According to HSE06, As on Si's site next to Sn on Si's site in α-quartz SiO2 (P3221) (charge 0, spin 1/2, about C1 symmetry, nucleus: O with 1 Si at 1.63 Å and 1 As at 1.75 Å, 1.75 Å from the atom with the most spin) (remark: this charge is never the stable one) has a ¹⁷O Fermi contact term of -37.8 MHz, a uniaxial hyperfine constant b of the oxygen-17 nucleus (A∥ = a + 2b) of -9.69 MHz, a ¹⁷O C_Q of -7.46 MHz, an electric field gradient asymmetry parameter of 0.33, a local spin population from Voronoi analysis of 0.053 electrons and an atomic s spin population ρ_s (PAW sphere) of 0.004 electrons.
According to r2SCAN, Y at an Ta site in a-Ta50C25N25 (mean over sites) (remark: a learned potential made the glass) has a Bader effective charge of Y, positive for electron loss of 1.64 e, a volume assigned to yttrium by Bader partitioning of the charge density of 12.4 Å^3, a local moment on the Y atom of 0 Bohr magnetons and a nearest-neighbor distance of Y of 2.23 Å.
According to HSE06, a Sr_Hf center in ordered Hf0.5Zr0.5O2 (Pc, monoclinic) (polar orthorhombic phase, Hf and Zr in alternate (001) planes, charge -1, spin 1/2, about C1 symmetry, nucleus: Hf with 7 O at 2.04 to 2.25 Å, 3.15 Å from the atom with the most spin) (remark: this charge is never the stable one; the isotropic part lacks core polarization) has an isotropic component of the ¹⁷⁷Hf hyperfine tensor of -6.11 MHz and a ¹⁷⁷Hf anisotropic hyperfine parameter b (A∥ = a + 2b) of -0.26 MHz.
According to LDA, the polar Pca2₁ phase of HfO2 with 3.12 cat.% Y and F on 1.56% of anion sites (stress-free, one quasi-random Hf31YO63F cell, single domain, axis 1 the long one and 3 along the polarization as counted from fluorite) (remark: not checked against measurements) has an elastic stiffness constant C44 of 95 GPa, an elastic stiffness constant C55 of 99 GPa and an elastic stiffness constant C66 of 140 GPa.
At the BEEF-vdW on rev-vdW-DF2 geometries level, an ordered monolayer of the thiol C11H22S (R-SH → RS* + ½ H2, R = undec-10-enyl) on bare Al(111) (4.15 molecules per nm², 2 per cell) (remark: not checked against measurements; a thicker slab binds a little more weakly) shows a reaction energy per molecule relative to the uncoated surface and gas-phase molecules (negative = favorable) of -1.69 eV.
According to rev-vdW-DF2, the band of the bend of CH bonded to three C (mixed with the motion of the slab's own bonds; 10 modes per cell) at the reacting site before the step C-H* + Hf(NMe2)4 → C-Hf(NMe2)3* + HNMe2 on diamond(111) with 1 ML of H (one on each surface C atom) (0.9 nm² cell) (remark: not checked against measurements) has an IR band intensity per simulation cell (electric field along the surface normal) of 0.0 km/mol.
At the RPBE//r2SCAN+rVV10 level, the reaction Ca* + 2 F* + 2 PMe3(g) → Ca vacancy + CaF2(PMe3)2(g) at a top Ca atom (originally bonded to 7 F) on CaF2(111) (1.52 nm² cell) (remark: not checked against measurements) shows an overall energy of reaction per atom etched of 3.64 eV.
At the HSE06 level, Fe_i–In_Si in Si-I (in its lowest form at each charge) shows an E_f(strained) − E_f(unstrained) for q = +1 at E_F = E_VBM, hydrostatic ΔV/V_0 = -1.5% of 171 meV, an E_f(strained) − E_f(unstrained) for q = +1 at E_F = E_VBM, hydrostatic ΔV/V_0 = +1.5% of -166 meV, a formation energy shift for q = +1 at E_F = E_V under -2% in-plane biaxial strain on (001), energetically preferred orientation of 317 meV, a formation energy shift for q = +1 at E_F = E_V under +2% in-plane biaxial strain on (001), energetically preferred orientation of -145 meV, a change in defect formation energy at -1% strain under uniaxial stress along [110] for charge state +1, most favorable orientation, Fermi level at the VBM of 100 meV and a change in defect formation energy at +1% strain under uniaxial stress along [110] for charge state +1, most favorable orientation, Fermi level at the VBM of -40 meV.
At the r2SCAN level, a Zn atom (bonded to 5 O; 2.71 Å from the defect) at interstitial H (charge -1; as H on metal; nearest metals Ga at 1.6 Å, Ga at 2.5 Å, Zn at 2.7 Å, Ga at 2.8 Å and Zn at 3.0 Å) in amorphous Ga-Zn mixed oxide with a molar Ga-to-Zn ratio of 1:1 (remark: such values missed their lab check; a learned potential made the glass; usually not the lowest form at this charge; includes a lasting rearrangement of the glass) shows a QCC C_Q for Zn-67 of 25.6 MHz and a quadrupolar asymmetry parameter η_Q of 0.21.
According to harmonic transition-state theory on RPBE//rev-vdW-DF2, the transformation of surface-bound Hf(NH)F4 into surface-bound Hf(HF)NF3 on the hafnium/nitrogen-terminated (100) face of HfN (remark: no saddle, and the path may rise further) has a log10 k_f(200 °C) in s⁻¹ of -21.1, a log10 k_f(300 °C) in s⁻¹ of -14.9, a log10 k_f(400 °C) in s⁻¹ of -10.5 and a decadic logarithm of the backward rate coefficient in s⁻¹ at 300 °C of 9.1.
According to r2SCAN molecular dynamics, the recoil ejection of HfCl2 from the surface of amorphous HfO2 with 6.7 OH per nm², then modified (added HCl: 5.0 per nm²) (kick along the outward normal to the group HfCl2 as a whole, which has 4 Hf-O and 1 Hf-Cl bonds to the surface and whose Hf lies 1.85 Å below the highest atom, 1.19 nm² cell at 0 K, one trajectory after a recoil of 7.127 eV) (remark: may be off, as the trajectory didn't conserve energy well; a learned potential made the glass) has a ΔE_pot(t = 23.8 fs) of 1.45 eV, a ΔE_pot(t = 52.3 fs) of 3.25 eV, a ΔE_pot(t = 94.3 fs) of 4.65 eV, a ΔE_pot(t = 158.8 fs) of 5.11 eV, a ΔE_pot(t = 229.3 fs) of 5.12 eV and a ΔE_pot(t = 307.3 fs) of 4.82 eV.
At the r2SCAN level, a Zn atom (bonded to 4 O; 3.62 Å from the defect) at interstitial H (charge -1; as H on metal; nearest metals In at 1.8 Å, In at 1.9 Å, Zn at 2.9 Å, Zn at 3.0 Å and Zn at 3.2 Å) in amorphous In-Zn mixed oxide with a molar In-to-Zn ratio of 1:1 (remark: not checked against measurements; a learned potential made the glass; usually not the lowest form at this charge; without the cell's charged background, about 0.2 eV higher per unit of positive charge; with the core hole its sign may differ) shows an initial-state Zn 1s core-level shift (CLS) from the mean Zn binding energy in the defect-free film of 0.00 eV and a ΔE_B(Zn 1s, initial state) with respect to the same site in the defect-free cell of -0.09 eV.
According to HISS, an O dangling bond (backed by one Ge) with F in place of the O near the interface of GeO2 on Ge(001) (5.0 Å into the amorphous GeO2 from interface 2) (remark: one site in one model; not checked against measurements) has a ΔE_pass vs. F2 and O2 molecules, Fermi level at the Ge midgap (exothermic < 0) of -3.40 eV.
At the PBE0-D3(BJ)//ωB97X-D3(BJ) level, the reactant complex of the gas-phase insertion TaF5 + SiHCl → Ta(SiHClF)F4 (singlet) (remark: not checked against measurements) shows a ΔH(298 K) relative to separated reactants of -79.3 kJ mol⁻¹.
At the ωB97M-V/SMD//B3LYP-D4 level, the aqueous cleavage of the Sn-O bond of Sn(OH)3-OSn(OH)3 (a cluster model of SnO2) by HF2⁻ (2 further explicit waters, etchant at 1 mol/L, a path on which the metal first binds the new group) (remark: this method missed its lab check; the change with temperature is unreliable; the metal has fewer neighbors than in many solids, so may react far more easily than its film; the metal may hold too few waters; ωB97M-V's barriers on metals are below measured ones; forms with a further bridge, which can be much lower, were left out) shows a Gibbs energy of activation at 80 °C taken as the largest increase from the reactants or any preceding minimum of 53.3 kJ mol⁻¹ and a base-10 logarithm of the per-bond Eyring rate in s⁻¹ at 80 °C and an etchant concentration of 1 mol L⁻¹ of 5.0.
At the r2SCAN+rVV10 level, the reaction PH2C(CH3)3(g) → PHC(CH3)3* + H* (dissociative adsorption; PHC(CH3)3 goes to the Ga atom and H to the Sb atom) at two bonded surface atoms (bare Ga and bare Sb) on clean GaSb(110) (1.58 nm² cell) shows a length of the newly formed P-Ga bond in the product of 2.34 Å and a length of the newly formed H-Sb bond in the product of 1.70 Å.
According to HSE06 on r2SCAN geometries, an O atom (bonded to 2 Ga and 2 Zn at 1.91 to 2.24 Å) in amorphous Ga-Zn mixed oxide with a molar Ga-to-Zn ratio of 1:2 (defect-free, quenched sample 7) (remark: such values missed their lab check; a learned potential made the glass; the sign means little, as η is near 1) has a ¹⁷O C_Q of -3.86 MHz.
At the HSE06 on r2SCAN geometries level, an In atom (bonded to 5 O; 3.51 Å from the defect) at an O vacancy holding two H (charge +2; as one H on metal and a hydroxyl; the missing O was bonded to 2 In and 2 Ga; nearest metals Ga at 1.8 Å, In at 2.4 Å, Ga at 2.4 Å, In at 2.4 Å and Ga at 3.4 Å) in amorphous In-Ga oxide (In:Ga = 3:1) (remark: such values missed their lab check, which had only other elements; a learned potential made the glass) shows an indium-115 quadrupolar coupling C_Q of -260 MHz.
At the RPBE on rescaled r2SCAN geometries level, an unsupported 0.46-nm-thick nanosheet with (111) faces, made of W (Im-3m, cubic) (5 atomic layers, 300 K, current along [1-21]) (remark: not checked against measurements; very sensitive to the Fermi level) shows a width-normalised ballistic conductance for a chemical potential shift of +0.1 eV of 1.63 G₀/nm.
According to r2SCAN, an O atom (bonded to 3 In; 3.08 Å from the defect) at an O vacancy (charge 0; the missing O was bonded to 1 In and 2 Ga; nearest metals In at 1.4 Å, Ga at 1.8 Å, Ga at 2.3 Å, In at 3.5 Å and In at 3.5 Å) in amorphous In-Ga-Zn-O (In:Ga:Zn = 3:1:1) (remark: such values missed their lab check; a learned potential made the glass; it may ionize in a larger cell) has a ¹⁷O C_Q of 3.75 MHz and a quadrupolar asymmetry parameter η_Q of 0.22.
According to r2SCAN-D4//ωB97X-D3(BJ), the gas-phase dissociative ionization e⁻ + BCl2(iPr-amd) → BCl(iPr-amd) + Cl⁺ + 2 e⁻ (iPr-amd: N,N'-diisopropylacetamidinato) (remark: not checked against measurements) has a thermochemical threshold at 0 K of 17.38 eV.
According to HSE06 on r2SCAN geometries, an O atom (bonded to 2 Ga and 1 Zn; 3.30 Å from the defect) at an O vacancy holding one H (charge -1; as H on metal; the missing O was bonded to 1 Ga and 3 Zn; nearest metals Zn at 1.5 Å, Ga at 1.7 Å, Zn at 2.0 Å, Zn at 2.3 Å and Ga at 3.4 Å) in amorphous In-Ga-Zn-O (In:Ga:Zn = 1:3:6) (remark: such values missed their lab check; a learned potential made the glass; metals trap two of the electrons, and in HSE06 such forms are almost never as stable as charge +1) has a ¹⁷O C_Q of 5.86 MHz.
According to B3LYP-D4/C-PCM, the second transition state in the aqueous cleavage of the Si-C bond of SiF3-CH2Si(OH)3 (a cluster model of SiC or SiCO) by HF (3 further explicit waters, etchant at 1 mol/L, associative path; at this point: Si-O forms, Si-C breaks and H transfer) has a Si-C bond distance (bond to the leaving group) of 1.993 Å, a magnitude of the imaginary frequency ν‡ of 1190 cm-1, a Si···O distance for the bond being formed of 2.993 Å and a forming bond–leaving group bond angle of 60 degrees.
According to scalar-relativistic MP2, a free pair of neutral lanthanum and rhenium atoms (lowest electronic state found, head-on collision, by centre-of-mass energy) (remark: not checked against measurements; lacks spin-orbit coupling, which matters here; less sure, as one determinant describes the pair poorly) has a closest-approach distance at 300 eV of 1.008 Å.
According to optB88-vdW//rev-vdW-DF2, the reaction cyclo[CCH(O)CH2CH2CCHCH2CH2]* + O* → cyclo[CCH(O)CH2CH2CCHCHCH2]* + OH* on Rh(100) (remark: the same calculation in rev-vdW-DF2 missed its lab check; a lower path, on which other bonds change too, may exist) has an activation energy E_a (reference: reactants adsorbed separately) of 1.40 eV.
According to rev-vdW-DF2, subsurface N_i in ScSi(010) (Sc termination) (axes c < a < b, 1.7 N atoms/nm², most stable site up to 2.15 Å deep) has a max. host atom displacement of 0.50 Å and a host deformation energy of 1.13 eV.
At the r2SCAN+rVV10 level, an N atom (bonded to 2 H and C, and to Mo of the surface; donating an H bond to O) of intact adsorbed (3-aminopropyl)triethoxysilane on clean (110) surface of molybdenum (coverage 0.65 per nm²) shows a bond distance R(N–H) of 1.02 Å, a bond distance R(N–C) of 1.48 Å, a N–Mo bond length to the surface of 2.30 Å, a H···O distance as donor D in D–H···O of 2.21 Å and a height relative to the topmost heavy atom of the surface before adsorption of 2.4 Å.
At the harmonic transition-state theory on rev-vdW-DF2 level, the elementary step *OH → *H + *O on the Si/Ti-terminated (0001) surface of Ti5Si3 (remark: this method missed its lab check on barriers; the program warned about an electronic state) shows a log10 k_f(200 °C) in s⁻¹ of 9.0, a log10 k_f(300 °C) in s⁻¹ of 9.7 and a log10 k_f(400 °C) in s⁻¹ of 10.2.
At the r2SCAN on r2SCAN+rVV10 geometries level, the reaction W-O + H2 → W-H + H-O of one molecule with one W-O bond in WO3 in the amorphous state (lowest found in a search over such bonds) (remark: the same calculation in r2SCAN+rVV10 missed its lab check on reaction energies; a learned potential made the glass; its cells are open ones, with large voids; the search is unsure in glasses with a metal; reducing the cations instead may be far more favourable; the attacked bond doesn't fully break) shows a reaction energy relative to the gas-phase molecule and the pristine glass (negative = exothermic) of -0.23 eV.
According to ωB97M-V//ωB97X-D3(BJ), the gas-phase dissociation MgCpPh⁻ → MgCp⁻ + Ph (remark: not checked against measurements) has a dissociation energy (T = 0 K) of 2.23 eV.
At the RPBE ΔSCF on r2SCAN+rVV10 geometries level, a Si atom (bonded to 3 H and N, and to 2 Ni of the surface) of intact adsorbed SiH3(NEt2) on pristine (010) facet of Pnma NiSi (smallest lattice constant b) (coverage 0.89 per nm²) (remark: not checked against measurements; the thin slab distorts; the surface is metastable, as it has a lower form) shows a core-level Si 2p3/2 binding-energy shift (relative to Si bonded to 3 H and N in gaseous SiH3(NEt2), after adding the adsorbate-free surface's work function) of -0.96 eV.
According to PBEsol, a perfect crystal of fcc Ir (pulled normal to (112) at 0 K with the lateral lattice held and no shear, in its smallest cell, which allows no slip, tension positive) has an axial stress at an applied strain of 18% of 52.9 GPa, an axial stress at an applied strain of 18.75% of 52.8 GPa, an axial stress at an applied strain of 19.5% of 52.7 GPa, an axial stress at an applied strain of 21% of 52.2 GPa, an axial stress at an applied strain of 24% of 50.6 GPa and an axial stress at an applied strain of 27% of 48.7 GPa.